Calculated properties

1. a single Cu adatom on Cu(110) under 3% of biaxial compression: RPBE (remark: the same calculation in r2SCAN+rVV10 missed its lab check on metal adatoms) Ead, free-atom reference (negative for exothermic adsorption) -2.746 eV
2. Lu/Ta co-substituted Pca2₁ HfO₂ (Lu on 12.5% of cation sites, Ta on 12.5% of cation sites), stress-free, Hf₂₄Lu₄Ta₄O₆₄ SQS supercell, one configuration: GGA-PBEsol (remark: not checked against measurements) mean high-frequency relative permittivity 5.22
3. gaseous GeCl3(dmp), name: trichloro(3-dimethylaminopropyl)germane: ωB97M-V without VV10//ωB97X-D3(BJ) permanent dipole moment (PDM) 4.95 D
4. BSG dielectric containing four boron atoms per 15 silicon atoms (represented by Si₃₀B₈O₇₂), reaction Si-O + HF → Si-F + H-O of one molecule with one Si-O bond, representative scissile bond of 1.63 Å, attacked Si center 4-fold coordinated by O, departing O 2-fold by Si with a bond angle of 124°: PBE0-D3(BJ) on r2SCAN+rVV10 geometries (remark: the glass is a bond-switching model) calculated band gap at Γ of the host cell before the molecule is added 8.25 eV, calculated zone-center band gap of the supercell with the intact molecule next to the reaction site 8.25 eV, calculated supercell band gap at Γ in the product state 8.18 eV
5. neutral Ar atom interacting with a neutral Co atom in vacuum, state: lowest found, energy reference: free atoms: scalar-relativistic CCSD(T) (remark: not checked against measurements; less sure, as one determinant describes the pair poorly) V(r = 0.3 Å) 3743.1 eV, V(r = 1.4 Å) 12.48 eV, V(r = 1.5 Å) 8.387 eV, V(r = 1.6 Å) 5.653 eV, V(r = 2.4 Å) 0.721 eV
6. a-In-Zn-O (cation ratio In:Zn = 5:1), O atom (bonded to 3 In and 1 Zn at 1.99 to 2.28 Å), defect-free, melt-quenched sample 2: LAK on r2SCAN geometries (remark: such values missed their lab check; a learned potential made the glass) ¹⁷O NMR quadrupolar coupling parameter C_Q -2.08 MHz
7. low-density amorphous InGaZnO₄ (5.24 g/cm³), interstitial H (charge 0; as H on metal; nearest metals Zn at 1.7 Å, In at 2.2 Å, Zn at 2.5 Å, Ga at 2.8 Å and In at 3.1 Å): LAK on r2SCAN geometries (remark: not checked against measurements; a learned potential made the glass; the structure isn't a minimum in HSE06; this form is never the stable one in HSE06) second-moment width √M2 of the full In, Ga and H ESR hyperfine envelope 17.3 mT, standard deviation σ of the entire In, Ga and H hyperfine pattern in ESR after removing the nucleus with the largest contribution 12.1 mT, spin participation ratio (as a fraction of a cell of about 170 atoms) 0.048
8. dissociative electron attachment to gas-phase CH₂FI yielding CHFI⁻ + H: r2SCAN-D4//ωB97X-D3(BJ) (remark: not checked against measurements) thermodynamic energy threshold E_thr at 0 K 2.56 eV